{"formula": "the reaction CH2CO* → CH2C* + O* on Mo(321)", "xc": "RPBE//rev-vdW-DF2", "remark": "not checked against measurements", "reaction energy with each species adsorbed separately [eV]": -1.51}
{"formula": "the aqueous cleavage of the Ge-Ge bond of GeH(GeH3)F-GeH3 (a cluster model of germanium) by F⁻", "case": "3 further explicit waters, etchant at 1 mol/L, associative path", "xc": "ωB97M-V/SMD//B3LYP-D4", "remark": "this method missed its lab check; a structure keeps a stray imaginary mode", "relative free energy of the bond-cleaved second intermediate bearing a new group on its center (25 °C, sum of isolated reactants set to zero) [kJ/mol]": 118.7}
{"formula": "AlN (aluminum nitride)", "case": "Zr_Al–V_N center, lowest-energy configuration for each charge state", "xc": "DD-r²SCAN", "remark": "not checked against measurements", "acceptor ionization energy (0/-) [eV]": 4.83, "d(E_T − E_V)/dp, 0/-1 level [meV/GPa]": 7, "shift per unit pressure of the (0/-1) trap depth measured from the conduction band edge, E_C − E_T [meV/GPa]": 36}
{"formula": "single Ag atom on free-standing monolayer 1H-WS2 with a single W vacancy", "case": "adsorption site, 80-atom periodic sheet", "xc": "HSE06+rVV10 on r²SCAN+rVV10 geometries", "highest occupied molecular orbital (HOMO) energy with respect to the vacuum on the atom's side of the sheet [eV]": -5.63, "absolute LUMO level on the vacuum scale, atom side [eV]": -4.84}
{"formula": "aqueous cleavage of the Si-O bond of Si(CH(CH3)2)(OH)2-OSiH3 (a cluster model of a low-k film or a silane's monolayer) by HF2⁻", "case": "3 added explicit waters, c(etchant) = 1 mol/L, along the associative path", "xc": "PBE0-D3(BJ)/SMD//B3LYP-D4", "remark": "this method missed its lab check; the change with temperature is unreliable", "log10 of the Eyring rate constant per bond (s⁻¹) at 80 °C and 1 M etchant": 1.0}
{"formula": "clean rutile SnO2(110) surface", "case": "reaction Sn* + HfCl4(g) → [1 Hf in Sn's place]* + SnCl4(g) at a top Sn atom (originally bonded to 5 O), surface unit cell of 1.29 nm²", "xc": "ωB97M-V//r²SCAN+rVV10", "remark": "not checked against measurements; sensitive to the slab's thickness", "ΔE of the conversion reaction [eV]": -1.24}
{"formula": "surface reaction AlCl3* + CoCl2* ⟶ AlCl4* + CoCl* on the Al/Co-terminated CoAl(110) slab", "xc": "optB88-vdW//rev-vdW-DF2", "remark": "this method puts whole depositions too far uphill; a bond is so stretched that an adsorbate may be little more than its pieces; the program warned about an electronic state", "reaction energy with each species adsorbed separately [eV]": -0.54}
{"formula": "TiSi2", "sg": "Fddd", "case": "Hf on Si's site", "xc": "r2SCAN", "QTAIM atomic charge q(Hf) [e]": 0.98, "local magnetic moment on Hf [μ_B]": 0.0, "defect relaxation volume [Å3]": 11.6, "shortest Hf-Si interatomic distance [Å]": 2.67, "shortest Hf-Ti interatomic distance [Å]": 2.68}
{"formula": "single nickel solute atom on a substitutional site 3.9 Å below the (100) surface of palladium", "xc": "r²SCAN+rVV10 on rescaled rev-vdW-DF2 geometries", "remark": "the same calculation in rev-vdW-DF2 missed its lab check on pure metals; magnetic, but relaxed without spin", "E_f(Ni_Pd) referenced to solid Pd and FM bulk Ni [eV]": 0.25}
{"formula": "conversion of surface-bound cyclo[CH(O)CH2CH2CHCHCH2CH2CH] to cyclo[CCH2CH2CH(O)CHCH2CH2CH] by O adatoms, with OH* as co-product, on Rh(111)", "xc": "r²SCAN+rVV10//rev-vdW-DF2", "remark": "not checked against measurements; the slab's lower magnetic state isn't used", "reaction energy with each species adsorbed separately [eV]": -0.20}
{"formula": "amorphous Ga-Zn oxide (Ga:Zn = 2:1)", "case": "O atom (bonded to 2 Ga and 1 Zn; to 1 Ga and 2 Zn without the defect; 2.75 Å from the defect) at interstitial H (charge -1; as H on metal; nearest metals Zn at 1.6 Å, Zn at 1.7 Å, Zn at 2.4 Å, Zn at 2.8 Å and Ga at 3.5 Å)", "xc": "r2SCAN", "remark": "such values missed their lab check; a learned potential made the glass; usually not the lowest form at this charge; includes a lasting rearrangement of the glass", "¹⁷O quadrupolar coupling constant C_Q [MHz]": 4.75, "electric-field-gradient (EFG) asymmetry η": 0.60}
{"formula": "polar orthorhombic (Pca21) HfO2 with Al on 3.12% of the cation sites and Nb on 3.12% of the cation sites", "case": "stress-free, one quasi-random Hf30AlNbO64 cell", "xc": "PBEsol", "remark": "not checked against measurements", "polycrystalline bulk modulus in the Hill approximation [GPa]": 211, "Hill-averaged shear modulus [GPa]": 109}